Task: estimate the r2SCAN+rVV10 result for RbScS2 (space group R-3m).
Answer: ρ_calc 3.37 g cm⁻³, E_compound − E_competing phases -60 meV/atom and E_coh 4.82 eV atom⁻¹

Task: estimate the PBEsol result for tetragonal Lu2NbRu2Ir (space group P4/mmm).
Answer: calculated bandgap 0.00 eV

Q: What does r²SCAN give for monoclinic cesium pyrosulfate (Cs2S2O7) (space group C2)?
A: The magnetic moment per atom is 0.00 μ_B/atom.

Task: estimate the r2SCAN+rVV10, averaged at 300 K result for Ba2H3Br (space group P-3m1).
Answer: direction-averaged hole mass 0.48 m_0

In experiments on Nb2O5 (phase not stated), the formation enthalpy is -1940 kJ/mol, or -2.87 eV/atom (298 K).
Q: What does r2SCAN+rVV10 give for orthorhombic niobium pentoxide (Nb2O5) (space group Cmm2) (NSP calculation)?
A: The enthalpy of formation is -2.89 eV atom⁻¹.

Task: estimate the r2SCAN+rVV10 result for orthorhombic BaYCuS3 (space group Cmcm).
Answer: cell volume per atom 22.8 Å3/atom

Q: What does r²SCAN give for RbTaO2(OH)2 (space group Ama2)?
A: The cell volume per atom is 11.3 Å3/atom.

Task: estimate the r²SCAN result for PdPtCuBe (space group P4/nmm).
Answer: ρ(300 K) for 8 nm × 8 nm wire from r2SCAN 19.6 uOhm cm

Task: estimate the r²SCAN result for rhombohedral NaSnS2 (space group R-3m).
Answer: magnetic moment per atom 0.00 μ_B/atom

Q: What does HSE06 give for orthorhombic ordered Mg0.75Zn0.25O (space group Pmn21)?
A: The calculated lowest direct bandgap is 4.52 eV.

Q: What does r²SCAN give for hexagonal Y2PtP (space group P63/mmc)?
A: The enthalpy of formation is -1.43 eV atom⁻¹.

Task: estimate the r²SCAN result for anti-Ruddlesden–Popper Ba4As2O (space group I4/mmm).
Answer: CBM effective mass 0.31 m_0

Q: What does r2SCAN+U give for CoCrF6 (space group P-1)?
A: The ρ_calc is 4.03 g cm⁻³ and the E_compound − E_competing phases is -1 meV/atom.

Task: estimate the r²SCAN result for monoclinic Ba2SrNbO5(OH) (space group P21).
Answer: cell volume per atom 15.3 Å3/atom

Q: What does r²SCAN give for cubic perovskite CaMoO3 (space group Pm-3m)?
A: The magnetic moment per atom is 0.00 μ_B/atom.

Q: What does Boltzmann equation in PET-MAD (on a structure that the potential relaxed and DFT didn't) give for chalcopyrite cadmium germanium arsenide (temperature: 300, grain: 50)?
A: The cutoff MFP giving half of the total lattice thermal conductivity at room temperature by the BTE with a machine-learned force field is 224.8 nm and the mean phonon thermal conductivity κ_ph at room temperature and 50 nm grain size from the Boltzmann transport equation with a machine-learned interatomic potential is 2.6 W m⁻¹ K⁻¹.